{"compound": "amorphous ternary oxide containing gallium and zinc in a mole ratio of 5 to 1", "system": "Ga atom (neighbours O at 1.85, 1.86, 1.91 and 1.96 Å; nearest metal Ga at 2.78 Å; 1.59 Å from the defect) at an O vacancy (charge +1; the missing O was bonded to 2 Ga and 1 Zn; nearest metals Ga at 1.6 Å, Ga at 1.7 Å, Zn at 2.2 Å, Ga at 2.9 Å and Ga at 3.2 Å)", "method": "DFT-r2SCAN", "remark": "not checked against measurements; a learned potential made the glass; this method's Ga and In couplings were 30 to 70% too small in two measured radicals; the isotropic part lacks core polarization; this form is never the stable one in HSE06", "⁶⁹Ga isotropic hyperfine coupling constant [MHz]": 860, "⁶⁹Ga hyperfine tensor principal component with the smallest absolute value [MHz]": 825, "principal ⁶⁹Ga HFCC (middle in magnitude) [MHz]": 828, "⁶⁹Ga HFC tensor principal value of greatest magnitude [MHz]": 926}
{"compound": "amorphous InGaZnO4 of low density (4.75 g/cm³)", "system": "Ga atom (neighbours O at 1.81, 1.82 and 1.91 Å; nearest metal In at 3.10 Å; 1.69 Å from the defect) with the most spin in its sphere at an O vacancy (charge +1; the missing O was bonded to 2 In and 1 Ga; nearest metals Ga at 1.7 Å, In at 2.0 Å, In at 2.3 Å, Ga at 3.3 Å and Zn at 3.8 Å)", "method": "DFT-r2SCAN", "remark": "not checked against measurements; a learned potential made the glass; this method's Ga and In couplings were 30 to 70% too small in two measured radicals; the isotropic part lacks core polarization; this form is never the stable one in HSE06", "⁶⁹Ga isotropic hyperfine coupling constant [MHz]": 932, "⁶⁹Ga hyperfine tensor principal component with the smallest absolute value [MHz]": 888, "principal ⁶⁹Ga HFCC (middle in magnitude) [MHz]": 892, "⁶⁹Ga HFC tensor principal value of greatest magnitude [MHz]": 1015}
{"compound": "In-Ga-Zn oxide (amorphous, 1:3:2 metal atomic ratio)", "system": "Ga atom (neighbours O at 1.82, 1.84, 1.84 and 1.86 Å; nearest metal Zn at 2.99 Å; 4.45 Å from the defect) at an O vacancy (charge +1; the missing O was bonded to 2 Ga and 2 Zn; nearest metals Zn at 1.4 Å, Ga at 1.8 Å, Zn at 2.3 Å, Ga at 2.3 Å and Ga at 3.4 Å)", "method": "LAK on r²SCAN geometries", "remark": "not checked against measurements; a learned potential made the glass; the isotropic part lacks core polarization; this form is never the stable one in HSE06", "⁶⁹Ga isotropic hyperfine coupling constant [MHz]": 47.7, "⁶⁹Ga hyperfine tensor principal component with the smallest absolute value [MHz]": 45.4, "principal ⁶⁹Ga HFCC (middle in magnitude) [MHz]": 45.6, "⁶⁹Ga HFC tensor principal value of greatest magnitude [MHz]": 52.3}
{"compound": "amorphous ternary oxide containing indium and gallium in a mole ratio of 1 to 1", "system": "Ga atom (neighbours O at 1.83, 1.84 and 1.92 Å; nearest metal Ga at 3.22 Å; 1.9 Å from the defect) with the most spin in its sphere at an O vacancy (charge +1; the missing O was bonded to 3 Ga; nearest metals Ga at 1.9 Å, Ga at 2.2 Å, Ga at 2.2 Å, Ga at 3.3 Å and In at 3.3 Å)", "method": "LAK on r²SCAN geometries", "remark": "not checked against measurements; a learned potential made the glass; it may ionize in a larger cell; the isotropic part lacks core polarization; this form is never the stable one in HSE06", "⁶⁹Ga isotropic hyperfine coupling constant [MHz]": 1939, "⁶⁹Ga hyperfine tensor principal component with the smallest absolute value [MHz]": 1878, "principal ⁶⁹Ga HFCC (middle in magnitude) [MHz]": 1880, "⁶⁹Ga HFC tensor principal value of greatest magnitude [MHz]": 2060}
{"compound": "Ga₂O₃ in the amorphous state", "system": "Ga atom (neighbours O at 1.87, 1.90, 1.99 and 2.01 Å; nearest metal Ga at 2.75 Å; 2.1 Å from the defect) with the most spin in its sphere at interstitial H (charge 0; as a hydroxyl; nearest metals Ga at 2.1 Å, Ga at 2.5 Å, Ga at 2.6 Å, Ga at 3.0 Å and Ga at 3.0 Å)", "method": "LAK on r²SCAN geometries", "remark": "not checked against measurements; a learned potential made the glass; it may ionize in a larger cell; the isotropic part lacks core polarization; this form is never the stable one in HSE06", "⁶⁹Ga isotropic hyperfine coupling constant [MHz]": 2612, "⁶⁹Ga hyperfine tensor principal component with the smallest absolute value [MHz]": 2543, "principal ⁶⁹Ga HFCC (middle in magnitude) [MHz]": 2543, "⁶⁹Ga HFC tensor principal value of greatest magnitude [MHz]": 2751}
{"compound": "amorphous ternary oxide containing indium and gallium in a mole ratio of 1 to 2", "system": "Ga atom (neighbours O at 1.86, 1.90, 1.92, 1.98 and 2.07 Å; nearest metal Ga at 2.87 Å; 4.14 Å from the defect) at an O vacancy (charge +1; the missing O was bonded to 1 In and 2 Ga; nearest metals Ga at 1.5 Å, Ga at 2.1 Å, In at 2.2 Å, Ga at 3.4 Å and Ga at 3.4 Å)", "method": "DFT-r2SCAN", "remark": "not checked against measurements; a learned potential made the glass; this method's Ga and In couplings were 30 to 70% too small in two measured radicals; the isotropic part lacks core polarization; this form is never the stable one in HSE06", "⁶⁹Ga isotropic hyperfine coupling constant [MHz]": 14.4, "⁶⁹Ga hyperfine tensor principal component with the smallest absolute value [MHz]": 12.7, "principal ⁶⁹Ga HFCC (middle in magnitude) [MHz]": 13.1, "⁶⁹Ga HFC tensor principal value of greatest magnitude [MHz]": 17.4}
{"compound": "In-Ga-Zn oxide (amorphous, 1:3:6 metal atomic ratio)", "system": "Ga atom (neighbours O at 1.82, 1.86, 1.88 and 1.91 Å; nearest metal Ga at 2.97 Å; 5.14 Å from the defect) at an O vacancy holding one H (charge 0; as H on metal; the missing O was bonded to 2 Ga and 2 Zn; nearest metals Zn at 1.8 Å, Zn at 2.2 Å, Ga at 2.7 Å, Ga at 3.1 Å and Ga at 3.4 Å)", "method": "LAK on r²SCAN geometries", "remark": "not checked against measurements; a learned potential made the glass; the isotropic part lacks core polarization; this form is never the stable one in HSE06", "⁶⁹Ga isotropic hyperfine coupling constant [MHz]": 32.5, "⁶⁹Ga hyperfine tensor principal component with the smallest absolute value [MHz]": 30.6, "principal ⁶⁹Ga HFCC (middle in magnitude) [MHz]": 31.0, "⁶⁹Ga HFC tensor principal value of greatest magnitude [MHz]": 36.0}
{"compound": "amorphous ternary oxide containing gallium and zinc in a mole ratio of 2 to 1", "system": "Ga atom (neighbours O at 1.82, 1.95, 1.96, 2.01 and 2.10 Å; nearest metal Ga at 3.00 Å; 5.12 Å from the defect) at an O vacancy (charge +1; the missing O was bonded to 3 Ga; nearest metals Ga at 1.7 Å, Ga at 2.4 Å, Zn at 3.3 Å, Zn at 3.4 Å and Ga at 3.5 Å)", "method": "LAK on r²SCAN geometries", "remark": "not checked against measurements; a learned potential made the glass; the isotropic part lacks core polarization; this form is never the stable one in HSE06", "⁶⁹Ga isotropic hyperfine coupling constant [MHz]": 18.4, "⁶⁹Ga hyperfine tensor principal component with the smallest absolute value [MHz]": 17.8, "principal ⁶⁹Ga HFCC (middle in magnitude) [MHz]": 17.8, "⁶⁹Ga HFC tensor principal value of greatest magnitude [MHz]": 19.6}